DFT results

gaseous MoO2H2⁻, doublet, anion of: dihydridodioxomolybdenum by ωB97X-D3(BJ) → Hirshfeld charge on the Mo atom 0.43 e, Hirshfeld charge on each O atom -0.51 e, Hirshfeld charge on each H atom -0.20 e, Hirshfeld spin population on the Mo atom 0.89, Hirshfeld spin population on each O atom 0.03, Hirshfeld spin population on each H atom 0.03
gaseous Mo(NtBu)Me2⁻, doublet, anion of: (tert-butylimido)dimethylmolybdenum by ωB97X-D3(BJ) (remark: a ground state's spin is unsure) → Hirshfeld charge on the Mo atom 0.24 e, Hirshfeld charge on the tert-butylimido ligand -0.49 e, Hirshfeld charge on each methyl ligand -0.37 e, Hirshfeld spin population on the Mo atom 0.97, Hirshfeld spin population on the tert-butylimido ligand -0.04, Hirshfeld spin population on each methyl ligand 0.03
gaseous Mo(CO)5(CNMe)⁺, doublet, cation of: pentacarbonyl(methyl isocyanide)molybdenum by ωB97X-D3(BJ) → Hirshfeld charge on the Mo atom 0.31 e, least positive Hirshfeld charge on one carbonyl ligand 0.07 e, most positive Hirshfeld charge on one carbonyl ligand 0.10 e, Hirshfeld charge on the methyl isocyanide ligand 0.29 e, Hirshfeld spin population on the Mo atom 0.68, lowest Hirshfeld spin population on one carbonyl ligand 0.04
gaseous Mo(CO)2, name: dicarbonylmolybdenum by ωB97X-D3(BJ) (remark: a ground state's spin is unsure) → Hirshfeld charge on the Mo atom 0.40 e, Hirshfeld charge on each carbonyl ligand -0.20 e, Hirshfeld spin population on the Mo atom 1.84, Hirshfeld spin population on each carbonyl ligand 0.08
gaseous MoCp(NH2), name: amido(cyclopentadienyl)molybdenum by ωB97X-D3(BJ) → Hirshfeld charge on the Mo atom 0.41 e, Hirshfeld charge on the cyclopentadienyl ligand -0.20 e, Hirshfeld charge on the amido ligand -0.21 e, Hirshfeld spin population on the Mo atom 1.76, Hirshfeld spin population on the cyclopentadienyl ligand 0.19, Hirshfeld spin population on the amido ligand 0.05
gaseous MoBr2(CO)2, name: dibromodicarbonylmolybdenum by ωB97X-D3(BJ) → Hirshfeld charge on the Mo atom 0.46 e, Hirshfeld charge on each Br atom -0.20 e, Hirshfeld charge on each carbonyl ligand -0.03 e, Hirshfeld spin population on the Mo atom 1.26, Hirshfeld spin population on each Br atom 0.18, Hirshfeld spin population on each carbonyl ligand 0.18
gaseous MoBr(CO)2, name: bromodicarbonylmolybdenum by ωB97X-D3(BJ) (remark: a ground state's spin is unsure) → Hirshfeld charge on the Mo atom 0.41 e, Hirshfeld charge on the Br atom -0.27 e, Hirshfeld charge on each carbonyl ligand -0.07 e, Hirshfeld spin population on the Mo atom 2.54, Hirshfeld spin population on the Br atom 0.07, Hirshfeld spin population on each carbonyl ligand 0.20
gaseous MoO2Cl⁻, triplet, anion of: chlorodioxomolybdenum by ωB97X-D3(BJ) (remark: a ground state's spin is unsure) → Hirshfeld charge on the Mo atom 0.48 e, Hirshfeld charge on each O atom -0.53 e, Hirshfeld charge on the Cl atom -0.43 e, Hirshfeld spin population on the Mo atom 1.80, Hirshfeld spin population on each O atom 0.05, Hirshfeld spin population on the Cl atom 0.10
gaseous MoF2Cl3⁺, singlet, cation of: trichlorodifluoromolybdenum by ωB97X-D3(BJ) → Hirshfeld charge on the Mo atom 0.97 e, Hirshfeld charge on each F atom -0.14 e, Hirshfeld charge on each Cl atom 0.10 e
gaseous Mo(EtCp)2H2⁺, doublet, cation of: bis(ethylcyclopentadienyl)dihydridomolybdenum by ωB97X-D3(BJ) → Hirshfeld charge on the Mo atom 0.52 e, Hirshfeld charge on each ethylcyclopentadienyl ligand 0.29 e, Hirshfeld charge on each lone H on the central Mo -0.05 e, Hirshfeld spin population on the Mo atom 0.85, Hirshfeld spin population on each ethylcyclopentadienyl ligand 0.07, Hirshfeld spin population on each lone H on the central Mo 0.01
gaseous MoCp(allyl)⁻, doublet, anion of: (allyl)(cyclopentadienyl)molybdenum by ωB97X-D3(BJ) (remark: a ground state's spin is unsure) → Hirshfeld charge on the Mo atom 0.28 e, Hirshfeld charge on the cyclopentadienyl ligand -0.60 e, Hirshfeld charge on the allyl ligand -0.68 e, Hirshfeld spin population on the Mo atom 0.83, Hirshfeld spin population on the cyclopentadienyl ligand 0.15, Hirshfeld spin population on the allyl ligand 0.02
gaseous MoF4(NH2), name: amidotetrafluoromolybdenum by ωB97X-D3(BJ) → Hirshfeld charge on the Mo atom 0.99 e, least positive Hirshfeld charge on one F atom -0.28 e, most positive Hirshfeld charge on one F atom -0.22 e, Hirshfeld charge on the amido ligand 0.01 e, Hirshfeld spin population on the Mo atom 0.80, lowest Hirshfeld spin population on one F atom 0.01
gaseous MoMe5, name: pentamethylmolybdenum by ωB97X-D3(BJ) → Hirshfeld charge on the Mo atom 0.69 e, least positive Hirshfeld charge on one methyl ligand -0.15 e, most positive Hirshfeld charge on one methyl ligand -0.11 e, Hirshfeld spin population on the Mo atom 0.93, lowest Hirshfeld spin population on one methyl ligand 0.00, highest Hirshfeld spin population on one methyl ligand 0.02
gaseous MoCp2H2, name: bis(cyclopentadienyl)dihydridomolybdenum by ωB97X-D3(BJ) → Hirshfeld charge on the Mo atom 0.35 e, Hirshfeld charge on each cyclopentadienyl ligand -0.07 e, Hirshfeld charge on each lone H on the central Mo -0.11 e
gaseous MoO(OH)⁺, triplet, cation of: hydroxooxomolybdenum by ωB97X-D3(BJ) → Hirshfeld charge on the Mo atom 1.27 e, Hirshfeld charge on the lone O on the central Mo -0.21 e, Hirshfeld charge on the hydroxo ligand -0.06 e, Hirshfeld spin population on the Mo atom 1.95, Hirshfeld spin population on the lone O on the central Mo -0.05, Hirshfeld spin population on the hydroxo ligand 0.10
gaseous MoCl2(NCMe), name: (acetonitrile)dichloromolybdenum by ωB97X-D3(BJ) → Hirshfeld charge on the Mo atom 0.60 e, Hirshfeld charge on each Cl atom -0.21 e, Hirshfeld charge on the acetonitrile ligand -0.17 e, Hirshfeld spin population on the Mo atom 1.76, Hirshfeld spin population on each Cl atom 0.09, Hirshfeld spin population on the acetonitrile ligand 0.06
gaseous MoO2Cl(OEt)⁻, doublet, anion of: chloro(ethoxo)dioxomolybdenum by ωB97X-D3(BJ) → Hirshfeld charge on the Mo atom 0.71 e, Hirshfeld charge on each lone O on the central Mo -0.48 e, Hirshfeld charge on the Cl atom -0.39 e, Hirshfeld charge on the ethoxo ligand -0.36 e, Hirshfeld spin population on the Mo atom 0.79, Hirshfeld spin population on each lone O on the central Mo 0.03
gaseous Mo(CO)3, name: tricarbonylmolybdenum by ωB97X-D3(BJ) → Hirshfeld charge on the Mo atom 0.50 e, Hirshfeld charge on each carbonyl ligand -0.17 e
gaseous Mo(NtBu)Cl⁻, triplet, anion of: (tert-butylimido)chloromolybdenum by ωB97X-D3(BJ) → Hirshfeld charge on the Mo atom -0.06 e, Hirshfeld charge on the tert-butylimido ligand -0.49 e, Hirshfeld charge on the Cl atom -0.45 e, Hirshfeld spin population on the Mo atom 2.13, Hirshfeld spin population on the tert-butylimido ligand -0.14, Hirshfeld spin population on the Cl atom 0.01
gaseous MoMeCl⁺, quartet, cation of: chloro(methyl)molybdenum by ωB97X-D3(BJ) → Hirshfeld charge on the Mo atom 1.00 e, Hirshfeld charge on the methyl ligand 0.05 e, Hirshfeld charge on the Cl atom -0.05 e, Hirshfeld spin population on the Mo atom 2.81, Hirshfeld spin population on the methyl ligand 0.04, Hirshfeld spin population on the Cl atom 0.14
gaseous MoO(NMe2)2, name: bis(dimethylamido)oxomolybdenum by ωB97X-D3(BJ) → Hirshfeld charge on the Mo atom 0.50 e, Hirshfeld charge on the O atom -0.38 e, Hirshfeld charge on each dimethylamido ligand -0.06 e
gaseous Mo(O)Me⁺, triplet, cation of: methyloxomolybdenum by ωB97X-D3(BJ) → Hirshfeld charge on the Mo atom 1.16 e, Hirshfeld charge on the O atom -0.17 e, Hirshfeld charge on the methyl ligand 0.02 e, Hirshfeld spin population on the Mo atom 1.96, Hirshfeld spin population on the O atom -0.06, Hirshfeld spin population on the methyl ligand 0.10
gaseous Mo(C6H6)(CO)⁻, doublet, anion of: (benzene)(carbonyl)molybdenum by ωB97X-D3(BJ) → Hirshfeld charge on the Mo atom 0.25 e, Hirshfeld charge on the benzene ligand -0.78 e, Hirshfeld charge on the carbonyl ligand -0.47 e, Hirshfeld spin population on the Mo atom 0.52, Hirshfeld spin population on the benzene ligand 0.06, Hirshfeld spin population on the carbonyl ligand 0.42
gaseous MoCp(OMe)⁺, quartet, cation of: (cyclopentadienyl)(methoxo)molybdenum by ωB97X-D3(BJ) → Hirshfeld charge on the Mo atom 0.75 e, Hirshfeld charge on the cyclopentadienyl ligand 0.28 e, Hirshfeld charge on the methoxo ligand -0.03 e, Hirshfeld spin population on the Mo atom 2.76, Hirshfeld spin population on the cyclopentadienyl ligand 0.21, Hirshfeld spin population on the methoxo ligand 0.03
gaseous MoCp(CO)2⁻, singlet, anion of: dicarbonyl(cyclopentadienyl)molybdenum by ωB97X-D3(BJ) → Hirshfeld charge on the Mo atom 0.26 e, Hirshfeld charge on the cyclopentadienyl ligand -0.43 e, Hirshfeld charge on each carbonyl ligand -0.41 e
gaseous Mo(CO)4(NH3)⁻, doublet, anion of: amminetetracarbonylmolybdenum by ωB97X-D3(BJ) → Hirshfeld charge on the Mo atom 0.09 e, least positive Hirshfeld charge on one carbonyl ligand -0.34 e, most positive Hirshfeld charge on one carbonyl ligand -0.30 e, Hirshfeld charge on the ammine ligand 0.18 e, Hirshfeld spin population on the Mo atom 0.38, lowest Hirshfeld spin population on one carbonyl ligand -0.02
gaseous Mo(C4H6)(CO)4⁻, doublet, rearranged, anion of: (butadiene)tetracarbonylmolybdenum by ωB97X-D3(BJ) → Hirshfeld charge on the Mo atom 0.24 e, Hirshfeld spin population on the Mo atom 0.13
gaseous Mo(cod)(CO)3, name: tricarbonyl(1,5-cyclooctadiene)molybdenum by ωB97X-D3(BJ) → Hirshfeld charge on the Mo atom 0.31 e, Hirshfeld charge on the 1,5-cyclooctadiene ligand 0.09 e, least positive Hirshfeld charge on one carbonyl ligand -0.14 e, most positive Hirshfeld charge on one carbonyl ligand -0.13 e
gaseous Mo(PhEt)2, name: bis(ethylbenzene)molybdenum by ωB97X-D3(BJ) → Hirshfeld charge on the Mo atom 0.24 e, Hirshfeld charge on each ethylbenzene ligand -0.12 e
gaseous Mo(cod)(CO), name: carbonyl(1,5-cyclooctadiene)molybdenum by ωB97X-D3(BJ) → Hirshfeld charge on the Mo atom 0.45 e, Hirshfeld charge on the 1,5-cyclooctadiene ligand -0.27 e, Hirshfeld charge on the carbonyl ligand -0.18 e
gaseous MoCp(allyl)(CO)2⁺, doublet, cation of: (allyl)dicarbonyl(cyclopentadienyl)molybdenum by ωB97X-D3(BJ) → Hirshfeld charge on the Mo atom 0.49 e, Hirshfeld charge on the cyclopentadienyl ligand 0.26 e, Hirshfeld charge on the allyl ligand 0.11 e, Hirshfeld charge on each carbonyl ligand 0.07 e, Hirshfeld spin population on the Mo atom 0.70, Hirshfeld spin population on the cyclopentadienyl ligand 0.05
gaseous MoHF, name: fluorohydridomolybdenum by ωB97X-D3(BJ) → Hirshfeld charge on the Mo atom 0.47 e, Hirshfeld charge on the H atom -0.17 e, Hirshfeld charge on the F atom -0.30 e, Hirshfeld spin population on the Mo atom 3.88, Hirshfeld spin population on the H atom 0.02, Hirshfeld spin population on the F atom 0.11